UCo4Sn (F-43m) | PBEsol | V/N: 13.4 Å3/atom
Mg5Y (No. 65) | vdW-DF-cx (remark: doubtful: it includes the strain energy of another functional's geometry) | heat of formation: -0.04 eV per atom
Zn2Cd2SeTe3 (No. 160), superlattice, 4/4 stacking | PBEsol | ρ: 5.743 g cm⁻³ | mean nearest-neighbour distance: 2.638 Å | lattice constant a: 4.361 Å | c-axis length: 86.10 Å | average distance d_avg from Cd to the 4 nearest atoms: 2.737 Å | average distance d_avg from Zn to the 4 nearest atoms: 2.625 Å
Ba3SrCa4Si4 (No. 6) | r2SCAN | average distance d_avg from Si to the 9 nearest atoms: 3.366 Å
NbMoAs4 (P2/m), 1 + 1 superlattice | PBEsol+DMFT | maximum dynamically screened moment of a d shell in the paramagnetic state: 0.136 Bohr magnetons | instantaneous d-shell moment (maximum over sites): 1.753 Bohr magnetons | QP mass enhancement: 1.085
SrPdAu4 (No. 187) | HSE06 | electronic density of states near the Fermi level (within about 0.4 eV): 0.216 states/eV per atom
Gd2VAsO8 (I-4m2), 1 + 1 superlattice | optB88-vdW+U+SOC | magnetic moment: 1.16 μ_B/atom
TaTiIr10 (No. 47), superlattice, 1/1 stacking | SevenNet-0 (machine-learned potential) | V/N: 14.8 Å3/atom